First-principles data

Formula & Symmetry & System & Functional & Remark & Result \\
\hline
wurtzite gallium nitride & P6$_{3}$mc & gold at an interstitial site, charge +2, spin 1/2, about Cs symmetry, nucleus: N with 2 Ga at 1.89 Å and 1 Au at 1.90 Å, with the most spin & HSE06 & - & ¹⁴N A-tensor eigenvalue of smallest magnitude -6.80 MHz; ¹⁴N HFC principal value A$_{ii}$ (second largest in magnitude) -7.42 MHz; largest-magnitude principal value of the ¹⁴N hyperfine tensor 99.9 MHz; core contribution to A$_{iso}$(¹⁴N) -36.5 MHz \\
TaC & Fm-3m & in shear on (110) along [1-10], other stresses relaxed & r2SCAN & - & length of the most stretched Ta–C bond at 0% shear strain 2.231 Å; length of the most stretched Ta–C bond at 1.4% shear strain 2.247 Å; length of the most stretched Ta–C bond at 3.5% shear strain 2.273 Å; length of the most stretched Ta–C bond at 7% shear strain 2.320 Å \\
ordered Hf$_{0.5}$Zr$_{0.5}$O$_{2}$ & Pc & defect pair of carbon on the oxygen site and strontium on the hafnium site, polar orthorhombic phase, Hf and Zr in alternate (001) planes, charge -1, spin 1/2, on the O site with 2 Hf and 1 Zr at a mean 2.11 Å, about C1 symmetry, nucleus: O with 2 Zr at 2.05 to 2.18 Å and 1 Hf at 2.12 Å, 2.83 Å from the atom with the most spin & r²SCAN on HSE06 geometries & - & ¹⁷O quadrupole coupling constant 1.86 MHz; integrated spin magnetization in the atom's Voronoi volume 0.027 electrons \\
rutile titanium dioxide & - & defect pair of fluorine on the oxygen site and fluorine on the oxygen site, charge 0, spin 1, about C2 symmetry, nucleus: F with 3 Ti at 2.12 to 2.14 Å, part of the defect, 4.06 Å from the atom with the most spin, mean of 2 alike & HSE06 & - & integrated spin magnetization in the atom's Voronoi volume 0.000 electrons \\
amorphous GaZnO_x (Ga/Zn = 2/1) & - & O atom (neighbours Ga at 1.82 Å (which has 4 O), Ga at 1.84 Å (4 O), Zn at 2.05 Å (4 O)), defect-free, quenched sample 4, 1 eV broadening, energy scale calibrated to ZnO's measured peak & r²SCAN with half a core hole & not checked against measurements; a learned potential made the glass & O K-edge XAS peak cross-section (1st of 2 peaks) 1.18 Mb; oxygen K-edge photoabsorption cross section at peak 2 of 2 0.47 Mb \\
amorphous InGaZnO4 (cooled at 3 K/ps) & - & O atom (of those within 4 Å) whose 1s level changes most at an O vacancy (charge +2) & r²SCAN with a full core hole & such values missed their lab check; a learned potential made the glass; some sites aren't minima in HSE06; some sites include a lasting rearrangement of the glass & O K-edge XAS centroid (528–548 eV, 1 eV broadening, calibrated to the measured ZnO peak, averaged over the 4 O sites bonded to 1 In, 1 Ga and 1 Zn) 538.57 eV; O K-edge XAS centroid (528–548 eV, 1 eV broadening, calibrated to the measured ZnO peak, averaged over the 4 O sites bonded to 1 In, 1 Ga and 2 Zn) 538.73 eV; mean shift of the O K-edge absorption onset relative to the same atom in the defect-free structure (38 sites) -0.13 eV; O K-edge absorption onset shift relative to the same atom without the defect, minimum over 38 sites -1.34 eV; O K-edge absorption onset shift relative to the same atom without the defect, maximum over 38 sites 1.14 eV; SD (1σ) of the shift in O K-edge XANES onset energy over 38 sites 0.56 eV \\
silanol-terminated SiO$_{2}$ (α-cristobalite, (101) face) with 4.9 single ≡Si–OH sites per nm² & - & C atom (in C5H12CuNO; bonded to 3 H and N; 2.8 Å above the adsorbate-free surface's top heavy atom) of the adsorbed product of the step O-H* + Cu(dmap)2 → O-Cu(dmap)* + Hdmap (dmap = 1-dimethylamino-2-propoxo), coverage 0.61 per nm² & HSE06 ΔSCF on r²SCAN+rVV10 geometries & not checked against measurements; the product may have lower forms & C 1s CLS relative to C coordinated to 4 H in an isolated CH$_{4}$ molecule 1.45 eV \\
dangling bond of O3≡Si• type near the Si(110)/SiO$_{2}$ interface & - & 4.3 Å into the amorphous SiO2 from interface 2, total charge 0, reaction: Si-H + HF → Si-F + H2 & HISS & one path at one site in one model; the reactants have a lower arrangement; not checked against measurements & E$_{rel}$ of the initial state (ref. charge-neutral passivated site alone and free HF) 0.14 eV \\